{"compound": "CoNiSi4", "space_group": "P4/mmm", "system": "Mn_Ni, 1 of 4 replaced", "method": "MACE-MPA-0 (machine-learned potential)", "substitutional energy [eV]": 0.6}
{"compound": "HfTa2NbN4", "space_group": "P-6m2", "system": "Zr_Hf, 1 of 4 replaced", "method": "PET-OMAD-S (machine-learned potential)", "substitutional energy [eV]": -0.2}
{"compound": "delta-MoN", "space_group": "P6_3mc", "system": "vanadium substituting for molybdenum (site 2 of 2), 1 of 16 replaced", "method": "PET-OMAD-S (machine-learned potential)", "substitutional energy [eV]": -1.3}
{"compound": "A15 Mo3Os", "space_group": "Pm-3n", "system": "Fe substituting for Os, 1 in 8", "method": "SevenNet-l3i5 (machine-learned potential)", "substitutional energy [eV]": 0.1}
{"compound": "InGa3SeS3", "space_group": "P3m1", "system": "I_Se, 1 of 4 replaced", "method": "DFT (LDA)", "remark": "doubtful: it includes the strain energy of another functional's geometry", "substitutional energy [eV]": 1.2}
{"compound": "Mg2CdO3", "space_group": "P-3m1", "system": "N_O (next to 3 Cd and 3 Mg), 1 of 12 replaced", "method": "MACE-MPA-0 (machine-learned potential)", "substitutional energy [eV]": 4.5}
{"compound": "CuPt-ordered InGaAs2", "space_group": "R3m", "system": "Sn_Ga, 1 of 7 replaced", "method": "DFT (PBEsol)", "substitutional energy [eV]": 0.9}
{"compound": "B2NP", "space_group": "R3m", "system": "Ge_P, 1 of 7 replaced", "method": "DFT (PBE)", "remark": "doubtful: it includes the strain energy of another functional's geometry", "substitutional energy [eV]": 2.9}
{"compound": "TaWSe4", "system": "Sb substituting for Ta in a sheet, 1 in 6", "method": "DFT (r2SCAN)", "remark": "doubtful: it includes the strain energy of another functional's geometry", "substitutional energy [eV]": 3.7}
{"compound": "TiCuAl4", "space_group": "P4/nmm", "system": "Ta_Ti, 1 of 4 replaced", "method": "DFT (PBE)", "substitutional energy [eV]": 0.5}
{"compound": "MgMnSeTe", "space_group": "Pm", "system": "Cu_Mn, 1 of 8 replaced", "method": "DFT (PBEsol)", "remark": "doubtful", "substitutional energy [eV]": -0.1}
{"compound": "calcite-type GaBO3", "space_group": "R-3c", "system": "Si substituting for B, 1 in 8", "method": "DFT (PBE)", "substitutional energy [eV]": 2.6}
{"compound": "KCdSb", "space_group": "P4/nmm", "system": "Te_Sb, 1 of 8 replaced", "method": "vdW-DF-cx", "remark": "doubtful: it includes the strain energy of another functional's geometry", "substitutional energy [eV]": -0.5}
{"compound": "LiInO2", "space_group": "R-3m", "system": "As_O, 1 of 14 replaced", "method": "DFT (PBEsol)", "substitutional energy [eV]": 5.7}
{"compound": "CaPd2Ge2", "space_group": "I4/mmm", "system": "Pb_Ge, 1 of 10 replaced", "method": "optB88-vdW", "remark": "doubtful: it includes the strain energy of another functional's geometry", "substitutional energy [eV]": 0.8}
{"compound": "TaNb2CN2", "space_group": "P3m1", "system": "Sn substituting for Nb (next to 3 C and 3 N), 1 in 8", "method": "revTPSS", "remark": "doubtful: it includes the strain energy of another functional's geometry", "substitutional energy [eV]": 4.7}
{"compound": "SnGe13Si2", "space_group": "P3m1", "system": "In_Ge (site 8 of 13), 1 of 39 replaced", "method": "PET-OMat-S (machine-learned potential)", "substitutional energy [eV]": 0.8}
{"compound": "WMoTe4", "space_group": "P-6m2", "system": "Fe_Mo, 1 of 4 replaced", "method": "SevenNet-l3i5 (machine-learned potential)", "remark": "doubtful: it includes the strain energy of another functional's geometry", "substitutional energy [eV]": 0.8}
{"compound": "Ti2Sn2S7Se", "space_group": "P3m1", "system": "Bi substituting for Sn (site 2 of 2), 1 in 6", "method": "DFT (PBE)", "remark": "doubtful: it includes the strain energy of another functional's geometry", "substitutional energy [eV]": 1.3}
{"compound": "TaMo3S8", "space_group": "P-6m2", "system": "Cl_S (site 4 of 4), 1 of 24 replaced", "method": "PBE+D3(BJ)", "substitutional energy [eV]": 1.2}
{"compound": "Nb3Al5", "space_group": "Pmmm", "system": "In substituting for Al (site 1 of 4), 1 in 20", "method": "DFT (PBEsol)", "substitutional energy [eV]": 0.8}
{"compound": "Pt2GeSi", "space_group": "Pm", "system": "Au substituting for Pt (site 2 of 8), 1 in 16", "method": "DFT (PBEsol)", "substitutional energy [eV]": 1.5}
{"compound": "MoSiC2", "space_group": "P3m1", "system": "Al_Si (site 2 of 2), 1 of 8 replaced", "method": "revPBE", "remark": "doubtful: it includes the strain energy of another functional's geometry", "substitutional energy [eV]": 0.5}
{"compound": "delafossite CuInO2", "space_group": "R-3m", "system": "Mg_Cu, 1 of 7 replaced", "method": "PET-MAD-S 1.6 (machine-learned potential)", "substitutional energy [eV]": -1.9}
{"compound": "Hf3Zr2Sn", "space_group": "Pmm2", "system": "Y substituting for Zr (site 3 of 3), 1 in 8", "method": "SevenNet-l3i5 (machine-learned potential)", "remark": "doubtful: it relaxed to a cell whose proportions differ from the given one's by over 8%", "substitutional energy [eV]": 0.5}
{"compound": "Si5GeN8", "space_group": "Pm", "system": "O_N (site 5 of 8), 1 of 16 replaced", "method": "DFT (PBEsol)", "substitutional energy [eV]": 0.9}
{"compound": "WMoSe2Te2", "space_group": "P-6m2", "system": "S_Se, 1 of 8 replaced", "method": "DFT (LDA)", "remark": "doubtful: it includes the strain energy of another functional's geometry", "substitutional energy [eV]": -0.6}
{"compound": "FeB-type HfSi", "system": "Zr_Hf, 1 of 16 replaced", "method": "PET-OMat-S (machine-learned potential)", "substitutional energy [eV]": -0.3}
{"compound": "NbSiC2", "space_group": "P3m1", "system": "P_C (next to 4 Si), 1 of 16 replaced", "method": "MACE-MPA-0 (machine-learned potential)", "substitutional energy [eV]": 0.6}
{"compound": "alpha-Si3N4", "system": "Se_N (site 1 of 4), 1 of 16 replaced", "method": "DFT (PBE)", "substitutional energy [eV]": 6.5}
{"compound": "LiZnP", "space_group": "F-43m", "system": "Pb_Li, 1 of 16 replaced", "method": "PET-OMat-S+D3(BJ) (machine-learned potential)", "substitutional energy [eV]": 4.3}
{"compound": "NaAuF4", "space_group": "I4/mcm", "system": "Sn_Au, 1 of 4 replaced", "method": "DFT (PBE)", "remark": "doubtful", "substitutional energy [eV]": -5.0}